Computed values

1. Se in P42/mnm: HSE06+D3(BJ) theoretical band gap 0.00 eV; vs expt.: Se (P3121): band gap 1.8 eV (298 K)
2. fluorite-type SiO2 in Fm-3m: HSE06@PBE theoretical band gap 3.62 eV; vs expt.: SiO2 (amorphous, fused silica): band gap 9.0 eV (298 K)
3. orthorhombic BeSiN2, +1.5% biaxial strain in the (001) plane: TASK theoretical band gap 6.62 eV
4. Ga2Rh4CrAl in P4/mmm, No. 123, at 6 GPa: PBEsol+DMFT theoretical band gap 0.00 eV